Simulation summary

4H-SiC, Si antisite on the C site neighboring the N interstitial (Si_{C}–Nᵢ), 4H polytype, charge +1, C1 symmetry, local vibrational mode: the 2nd highest of 5, in a phonon gap
functional: r2SCAN
share of the mode's kinetic energy (on a C 2.10 Å from the defect's Si): 0.33
share of the mode's kinetic energy (on the defect's Si): 0.13
share of the mode's kinetic energy (on a nearby C): 0.08
share of the mode's kinetic energy (on a Si 2.10 Å from the defect's Si): 0.06
share of the mode's kinetic energy (on a Si 1.69 Å from the defect's N): 0.03